Calculated properties

| Crystal | Symmetry | System | Functional | Electron affinity [eV] | experiment |
|---|---|---|---|---|---|
| ZrOSe | P4/nmm | (100) surface, 3.6 Å film | PBE | 4.34 | - |
| tetragonal ZrO2 (100) surface | - | t_film = 7.2 Å | PBE | 2.48 | ZrO2 (phase not stated): electron affinity 2.4 eV |